Computed values

At the PBEsol level, Pb2SSe (P4/mmm, no. 123) shows a ΔE relative to C2/m of 6.48 meV/atom. At the PBE level, Pb7S4Se3 (R-3m, no. 166) (-3% uniaxial strain along [11-20], other dimensions held) shows a calculated smallest valence-to-conduction band gap at the same k-point of 0.356 eV. At the PBEsol level, Fe4Co5Ni (P4/mmm) (+3% uniaxial strain along [100]) shows a cell volume per atom of 10.9 A^3/atom. According to PBE, ScTaO4 (scandium tantalate) (P21/c, no. 14) has a m_e* of 1.41 m₀. At the PBE level, CdZn2Te3 (P3m1, no. 156) (+1% uniaxial strain along [1-100]) (remark: without LO-TO splitting) shows a maximum zone-center phonon frequency (no LO-TO splitting) of 176 cm^-1. According to PBEsol, Ga2InSb3 (P3m1) (remark: without LO-TO splitting) has a maximum zone-center phonon frequency (no LO-TO splitting) of 215 cm^-1. According to PET-OMat-S (machine-learned potential), CoCu3 (Pmm2, no. 25) has a cell volume per atom of 11.6 A^3/atom. According to r2SCAN+D3(BJ), HgZnSSe (P3m1, no. 156) has a cell volume per atom of 24.0 A^3/atom. According to HSE06@PBE, SnGeSi2O8 (Cmmm, no. 65) (at 5 GPa) has a calculated smallest valence-to-conduction band gap at the same k-point of 4.739 eV. According to LDA, SnGeO2 (Cm, no. 8) has a m_e* of 0.33 m₀. At the PBE+U level, KCoSbO4 (R-3, no. 148) shows a heat of formation of -1.73 eV atom⁻¹. At the HSE06 level, Sc2GaAlN4 (P3m1, no. 156) (at 3 GPa) shows a calculated smallest valence-to-conduction band gap at the same k-point of 3.695 eV.